According to r²SCAN+D3(BJ), NbVWS8 in Cm (at 1 GPa) has a computed band-gap energy of 0.00 eV. According to HSE06@PBE, Mo4S3Se4Te in Pm, #6 (-0.5% [010] uniaxial strain) has a computed band-gap energy of 1.01 eV. According to HSE06 hybrid DFT, an ultrathin sheet of WMoS4 (strained +0.5% along both in-plane axes) has a computed band-gap energy of 2.18 eV. According to r2SCAN meta-GGA, 2H-copper gallium oxide has a computed band-gap energy of 1.31 eV. As measured, CuGaO2 (phase not stated) has an optical gap of 3.6 eV (direct absorption edge, at F and L points). According to DFT (PBEsol), Pt3Zn3Al2 in R3m, #160 has a computed band-gap energy of 0.00 eV. According to HSE06@PBE, zinc blende cadmium(II) sulfide in F-43m, #216 has a computed band-gap energy of 2.02 eV. Experimentally, it has a band gap of 2.4 eV (zincblende, 300 K, direct). According to optB86b-vdW, MnCoNi6 in P4/mmm, #123 (-1.5% [001] uniaxial strain) has a computed band-gap energy of 0.00 eV. According to DFT (PBEsol), Cs4PtPd in R-3m has a computed band-gap energy of 0.76 eV. At the DFT-LDA level, B1 lead(II) telluride shows a computed band-gap energy of 0.56 eV. When it is measured, the band gap is 0.29 eV (cubic, 300 K). According to DFT-LDA, Sn2STe in Pm, #6 has a computed band-gap energy of 0.00 eV. According to optB88-vdW, aluminium tantalate in Cmmm, #65 has a computed band-gap energy of 1.91 eV. At the PBE0 level, HfSnSSe3 in P3m1, #156 (under biaxial strain of -1% in the (0001) plane) shows a computed band-gap energy of 1.66 eV.